First-principles data

crystal & symmetry & system & functional & result & observed \\
\hline
2H-SiC & P63mc & -0.5% uniaxial strain along [11-20] & r²SCAN & wavenumber of the lowest-lying optical phonon at the Brillouin zone centre (negative if imaginary) 270.9 cm^-1; lattice thermal conductivity (κ$_{xx}$ + κ$_{yy}$ + κ$_{zz}$)/3 at 300 K 478.6 W/m-K; phonon thermal conductivity κ$_{ph}$ in the plane normal to c at 300 K 504.8 W/m-K; lattice thermal conductivity κ$_{L}$ along c at 300 K 426.1 W/m-K; mean phonon thermal conductivity κ$_{ph}$ at 300 K, excluding phonon-isotope scattering 541.1 W/m-K & unstrained SiC (4H, P63mc): thermal conductivity 345 W/(m K) (single crystal, along c, 300 K, semi-insulating); unstrained SiC (6H, P63mc): thermal conductivity 4.9 W/(cm K) (in the basal plane, 298 K); unstrained SiC (phase not stated): thermal conductivity 5 W/(cm K) \\
Cd$_{4}$SSe$_{3}$ & Pm, monoclinic & +1.6% biaxial strain in the (001) plane & Stillinger-Weber (force field) & wavenumber of the lowest-lying optical phonon at the Brillouin zone centre (negative if imaginary) 76.06 cm^-1 & - \\
SbAlO$_{2}$S & P4mm, tetragonal & - & PBEsol & wavenumber of the lowest-lying optical phonon at the Brillouin zone centre (negative if imaginary) 56.79 cm^-1; average ε$_{∞}$ 8.028; static refractive index n(0) averaged over directions 2.833; signed birefringence (n$_{ε}$ − n$_{ω}$) -0.696 & - \\
Au4O3 & I41/amd & - & HSE06 & wavenumber of the lowest-lying optical phonon at the Brillouin zone centre (negative if imaginary) -532.6 cm^-1 & - \\